First-principles data

amorphous Si<sub>3</sub>N<sub>4</sub>, surface groups: 4.3 NH<sub>2</sub>/nm² + 4.3 NH/nm², reaction Mo(C6H6)2 → Mo(C6H6)* + C6H6 at a full inhibitor layer of acetic acid (bound by AcOH + NH2* → C2H3O2* + NH3; 4.3 per nm²), less one molecule per cell,, lateral cell area: 1.16 nm²; ωB97M-V//r2SCAN+rVV10 (remark: not checked against measurements; a structure isn't fully relaxed; its edge-sharing tetrahedra may be unusually reactive; one patch of a glass that a learned potential made; the slab has a lower form); ΔE<sub>r</sub> for forming the adsorbed products from the non-interacting reactants 0.62 eV; net reaction energy with reactants and products at infinite separation 1.19 eV
c-Si, substitutional Co dopant, net magnetization 2 μB (q = -1), 3 μB (q = -2); r2SCAN (remark: one charge would lose its carrier to a band; this method missed its lab check); transition level ε(−2/−1) measured from the VBM 0.86 eV; transition level ε(−2/−1) measured down from the CBM -0.09 eV [measured: Si (Fd-3m): defect level below the conduction band = 0.53 eV (for Co, acceptor, Co2- level)]
monoclinic HfO<sub>2</sub>, complex of Lu substituting for Hf and Si substituting for Hf, charge -1, C1 symmetry, local vibrational mode: the highest of 2, mainly a stretch of O-Si; RPBE at r2SCAN's lattice (remark: its lab check passed, but had no case like this); harmonic frequency 949 cm^-1
MoP [P-6m2], free-standing 0.83 nm diameter [2-1-10] nanowire, 12 atoms per repeat, as Mo6P6, 300 K, current along the wire; RPBE on rescaled r2SCAN geometries (remark: not checked against measurements; functionals differ widely on its moments); ballistic conductance for a Fermi level shift of -0.2 eV 4.69 G₀; ballistic conductance for a Fermi level shift of -0.1 eV 4.47 G₀; ballistic conductance for a Fermi level shift of +0.1 eV 3.88 G₀; ballistic conductance for a Fermi level shift of +0.2 eV 4.36 G₀
adsorbate-free Ru (0001) facet, surface Ru atom (bonded to 9 Ru, and to N of the adsorbate; 0.2 Å above the adsorbate-free surface's top heavy atom; one of 3 alike) beside intact adsorbed ZrCp(NMe2)3, θ = 0.99 nm⁻²; r2SCAN on r2SCAN+rVV10 geometries; Ru Bader charge (ground state) -0.01 e; Bader charge on Ru in the core-hole state, including the charge of the hole -0.26 e
zinc blende AlAs [F-43m, no. 216], Ta substituting for Al; HSE06; nearest-neighbour Ta–As distance, charge state +2 2.48 angstrom; off-centre displacement of the Ta atom at charge +2 0.09 angstrom; nearest-neighbour Ta–As distance, charge state +1 2.50 angstrom; off-centre displacement of the Ta atom at charge +1 0.07 angstrom; nearest-neighbour Ta–As distance, charge state 0 2.52 angstrom; off-centre displacement of the Ta atom at charge 0 0.02 angstrom
amorphous Al2O3 with 7.2 OH per nm², reaction [C4H12NSi]* + Mo(C6H6)2 → [C4H12NSi]Mo(C6H6)* + C6H6 at a full inhibitor layer of bis(dimethylamino)dimethylsilane (bound by SiMe2(NMe2)2 + H* → SiC4H12N* + C2H7N; 1.8 per nm²), 1.11 nm² cell; optB88-vdW//r2SCAN+rVV10 (remark: not checked against measurements; a structure isn't fully relaxed; from a constrained structure, not a true saddle; one patch of a glass that a learned potential made; the slab has a lower form; the true top may be higher); energy of the transition state with respect to the separated reactants 1.49 eV
gas-phase reaction W(C6H6)2 → W(cyclo[CCHCHCHCHCH])(C6H6) + H; a collision-limit estimate on r2SCAN-D4//PBE0-D3(BJ) with Lindemann falloff (remark: not checked against measurements); decadic logarithm of the maximum rate coefficient in s⁻¹ at 300 °C in 100 Pa of N<sub>2</sub> -17.3
amorphous ternary oxide containing indium and gallium in a mole ratio of 1 to 5, In atom (neighbours O at 2.09, 2.10, 2.18, 2.26 and 2.28 Å; nearest metal Ga at 2.92 Å; 2.17 Å from the defect) at an O vacancy (charge +1; the missing O was bonded to 1 In and 2 Ga; nearest metals Ga at 1.9 Å, In at 2.2 Å, Ga at 2.4 Å, Ga at 3.4 Å and Ga at 3.7 Å); r2SCAN (remark: not checked against measurements; a learned potential made the glass; this method's Ga and In couplings were 30 to 70% too small in two measured radicals; the isotropic part lacks core polarization; this form is never the stable one in HSE06); isotropic hyperfine constant A<sub>iso</sub> of ¹¹⁵In 804 MHz; ¹¹⁵In hyperfine coupling tensor principal component (smallest in magnitude) 776 MHz; A<sub>mid</sub>(¹¹⁵In) (hyperfine principal value of intermediate magnitude) 779 MHz; ¹¹⁵In hyperfine interaction along the principal axis of strongest coupling 858 MHz
p(2×1)-O/Mo(110) (0.5 ML, threefold hollow), surface Mo atom (bonded to O and 10 Mo, and to O and C of the adsorbate; 1.1 Å below the adsorbate-free surface's top heavy atom) beside intact adsorbed MeCHO, θ = 0.89 nm⁻²; PBEsol ΔSCF on r2SCAN+rVV10 geometries; Fermi-referenced Mo 3d5/2 XPS binding energy calibrated to a single measured peak 228.26 eV; Mo 3d5/2 chemical shift referenced to the substrate's own Mo 3d5/2 line 0.36 eV
C36 NbZn<sub>2</sub> [P6<sub>3</sub>/mmc, no. 194], structure optimized with r2SCAN; LAK; product of bulk resistivity and electron mean free path for current along a, with constant mean free path 31.0 ×10⁻¹⁶ Ω m²; c-axis ρ₀λ figure of merit in the constant-mean-free-path approximation 27.7 ×10⁻¹⁶ Ω m²; resistivity times electron mean free path (same λ for all states, from the directional mean of the conductivity) 29.8 ×10⁻¹⁶ Ω m²
aqueous half-reaction [RuO(OH)4] + H2O + 2 H⁺ + 2 e⁻ ⇌ [Ru(OH)4(H2O)2]; ωB97M-V/SMD//B3LYP-D4 with no outer waters (remark: this method missed its lab check; the method's mean absolute error on like measurements is 0.49 V); E° vs SHE 1.10 V
gas-phase formation of Rh(CH<sub>2</sub>CHCH<sub>2</sub>)<sub>2</sub>(CH<sub>3</sub>O) and CH<sub>3</sub>CHCH<sub>2</sub> from Rh(CH<sub>2</sub>CHCH<sub>2</sub>)<sub>3</sub> and CH<sub>3</sub>OH by protonolysis; ωB97X-D3(BJ); entropy change from separated reactants to the transition state on the singlet potential energy surface at 298 K and 1 bar -179.7 J/(mol K); ΔZPE‡ (singlet, relative to separated reactants) -5.9 kJ mol⁻¹
α-cristobalite SiO2(101) with 4.9 single silanols per nm², etch step (*NH)(*O)2SiF + HF(g) + HF(g) → (*NH)(*O)SiF2 + *OH + HF(g) (HF breaking the Si-O back bond, with a second HF as the proton's relay; NH in place of one of the site's O neighbours), 1.63 nm² cell; HSE06-D3(BJ)//r2SCAN+rVV10 with a ωB97M-V cluster correction (remark: not checked against measurements); energy change on co-adsorbing the two unreacted molecules (negative means bound) -1.20 eV; reaction energy ΔE<sub>r</sub> (free reactants → free products) 0.21 eV; energy of reaction from infinitely separated reactants to surface-bound products prior to desorption -0.27 eV
a-InGaZnO<sub>4</sub> (6.9 OH/nm²), reaction [C4H9S]* + Ru(tmm)(CO)3 → [C4H9S]Ru(tmm)(CO)2* + CO (Ru(tmm)(CO)3 = tricarbonyl(trimethylenemethane)ruthenium) at a full inhibitor layer of butanethiol (bound by BuSH + OH* → C4H9S* + H2O; 5.2 per nm²), 1.16 nm² surface unit cell, gas-phase pressure of 10 Pa; transition-state theory on r2SCAN+rVV10 (remark: not checked against measurements; a higher saddle may lie on the way; from a constrained structure, not a true saddle; one patch of a glass that a learned potential made; the slab has a lower form; with estimated vibrations); Arrhenius activation energy at 250 °C, relative to the adsorbed state 2.90 eV; log10 A (s⁻¹), reaction from the adsorbed state, 250 °C 12.9; log10 k<sub>fwd</sub> (k<sub>fwd</sub> in s⁻¹, adsorbed reactant) at 250 °C -15.0; log k<sub>b</sub> (base 10, backward reaction, s⁻¹) at 250 °C 12.4; log10 of the reaction probability at 250 °C -28.4
Ti-doped tetragonal ZrO<sub>2</sub> (P42/nmc) with 12.5% of the cation sites substituted, polar-phase (001) in-plane lattice, ε<sub>∥</sub> = 0%, this phase in its lowest-energy epitaxial orientation, single quasirandom Zr<sub>28</sub>Ti<sub>4</sub>O<sub>64</sub> supercell; r2SCAN+rVV10 (remark: the tetragonal cell is distorted, and is tetragonal only on average); mean Bader charge on Ti atoms 2.34 e; mean Bader charge on Zr atoms 2.69 e; mean Bader charge on O atoms -1.33 e